Computed values

We ran r²SCAN on Ta5B2Si [I4/mcm] (on the lattice of V5B2Si) and found that its DOS near E_F (about ±0.4 eV) is 0.316 states/eV per atom.
When AuCu3Sn4 [C2] (-0.5% biaxial strain in the (001) plane) is calculated with PBE+D3(BJ), the DOS near E_F (about ±0.4 eV) is 0.333 states/eV per atom.
We ran AM05 on hexagonal Ga3N2P [P63mc] (at 1.5 GPa) and found that its DOS near E_F (about ±0.4 eV) is 0.063 states/eV per atom.
When trigonal MoSTe [P3m1] (+1% biaxial strain parallel to (0001)) is calculated with rev-vdW-DF2, the DOS near E_F (about ±0.4 eV) is 0.126 states/eV per atom.
When monoclinic Pt4S3Se3Te2 [Pm] (uniaxial strain ∥ [010]: -0.8%) is calculated with PBEsol, the DOS near E_F (about ±0.4 eV) is 0.243 states/eV per atom, the energy relative to the unstrained structure is 0.511 meV atom⁻¹ and the uniaxial stress σ (positive in tension) is -0.991 GPa.
When monoclinic Ag7CuNi4Sn4 [Pm] (+2% biaxial strain parallel to (010)) is calculated with PBE, the DOS near E_F (about ±0.4 eV) is 0.455 states/eV per atom, the energy relative to the unstrained structure is 3.919 meV atom⁻¹ and the avg. in-plane stress (+ = tension) is 1.728 GPa.
When monoclinic TaW3S7Te [Cm] is calculated with PBE+D3(BJ), the DOS near E_F (about ±0.4 eV) is 0.252 states/eV per atom.
When trigonal Ag5Cu2In5 [P3m1] is calculated with r²SCAN, the DOS near E_F (about ±0.4 eV) is 0.331 states/eV per atom.
When ReMoO6 [Cmmm] is calculated with WC, the DOS near E_F (about ±0.4 eV) is 0.220 states/eV per atom.
When hexagonal TiZr5N6 [P-6m2] is calculated with PBEsol, the DOS near E_F (about ±0.4 eV) is 0.292 states/eV per atom.
We ran PBE on trigonal TaSi2CGe2 [P3m1] and found that its DOS near E_F (about ±0.4 eV) is 0.387 states/eV per atom.
When CeYCo6B4 [P6/mmm] (+3% biaxial strain in the (0001) plane) is calculated with r²SCAN, the DOS near E_F (about ±0.4 eV) is 0.621 states/eV per atom and the avg. in-plane stress (+ = tension) is 9.522 GPa.
We ran PBE on HfW3O8 [Immm] and found that its DOS near E_F (about ±0.4 eV) is 0.377 states/eV per atom.
When tetragonal AuAg9In2 [P4/mmm] (-1.2% biaxial strain parallel to (100)) is calculated with PBEsol (remark: doubtful), the DOS near E_F (about ±0.4 eV) is 0.260 states/eV per atom and the energy relative to the unstrained structure is 2.445 meV atom⁻¹.
When hexagonal ordered W0.25Mo0.75N [P63mc] (at 5 GPa) is calculated with r²SCAN, the DOS near E_F (about ±0.4 eV) is 0.375 states/eV per atom.
When Suzuki-type Li6CoCl8 is calculated with PBEsol (remark: doubtful), the DOS near E_F (about ±0.4 eV) is 0.261 states/eV per atom and the near-E_F spin polarization is -95.31 %.
When WSeTe [Pm] is calculated with LDA, the DOS near E_F (about ±0.4 eV) is 0.301 states/eV per atom.
We ran r²SCAN+rVV10 on NbMoS4 [P-3m1] (remark: doubtful: the average over energy may be far from the value at the Fermi level itself, and can even change the other way) and found that its DOS near E_F (about ±0.4 eV) is 0.339 states/eV per atom.
When orthorhombic Nb3Ru2Al7 [Fmmm] is calculated with PBEsol, the DOS near E_F (about ±0.4 eV) is 0.693 states/eV per atom.
We ran PBEsol on C14 Laves phase ThMn2 [P63/mmc] (applied [0001]–[1-100] shear of +1.5%) and found that its DOS near E_F (about ±0.4 eV) is 1.306 states/eV per atom, its near-E_F spin polarization is -4.80 %, its maximum atom-resolved spin moment is 1.705 Bohr magnetons, its energy relative to the unstrained structure is 0.389 meV atom⁻¹ and its σ_shear is 0.508 GPa.
When tetragonal ordered WGe0.5Si1.5 [I41md] (+2% [001] uniaxial strain, lateral dimensions fixed) is calculated with PBEsol, the DOS near E_F (about ±0.4 eV) is 0.178 states/eV per atom.
We ran LDA on CsCl-type MnPd and found that its DOS near E_F (about ±0.4 eV) is 0.631 states/eV per atom and its maximum atom-resolved spin moment is 3.779 Bohr magnetons. Experimentally, MnPd (CuAuI type, P4/mmm) has an ordered moment of 4.4 μB (for Mn, 298 K, neutron diffraction).
We ran LDA on Cu2NiO3 [P42/mmc] (-1.2% uniaxial strain along [110]) and found that its DOS near E_F (about ±0.4 eV) is 0.601 states/eV per atom, its energy relative to the unstrained structure is 0.124 meV atom⁻¹ and its uniaxial stress σ (positive in tension) is -0.293 GPa.
We ran PBE on Ta7TiC8 [Pmmm] (+1.6% biaxial strain in the (001) plane, other dimensions held) and found that its DOS near E_F (about ±0.4 eV) is 0.324 states/eV per atom, its energy relative to the unstrained structure is 12.91 meV atom⁻¹ and its avg. in-plane stress (+ = tension) is 11.46 GPa.